First-principles data

We ran r2SCAN ΔSCF on r2SCAN+rVV10 geometries on a surface Cu atom (bonded to 9 Cu, and to F of the adsorbate; level with the adsorbate-free surface's top heavy atom; one of 3 alike) beside adsorbed atomic F on bare Cu(111) surface (at a coverage of 1.14/nm²) (remark: its lab check passed, but had no case like this) and found that its binding energy of the Cu 2p3/2 photoemission line (zero at the Fermi level, calibrated using one measured line) is 932.34 eV, its Cu 2p3/2 binding energy shift relative to the substrate peak is -0.46 eV, its initial-state component of the Cu 2p3/2 binding energy shift with respect to the substrate line is -0.54 eV and its final-state term of ΔEB(Cu 2p3/2) relative to the substrate peak is 0.08 eV.